Formula & Space group & Method & Result \\
\hline
ZrAgSi & I4/mmm & MACE-MPA-0 (machine-learned potential) & bulk modulus 119 GPa \\
FeCoYGe$_2$ & I$\bar{4}$m2, no. 119 & MACE-MPA-0 (machine-learned potential) & shear modulus (Hill average) 62.44 GPa; Young's modulus (Hill average) 160.7 GPa; elastic constant C11 193.6 GPa; elastic constant C12 60.71 GPa; elastic constant C13 104.8 GPa; elastic constant C33 223.4 GPa \\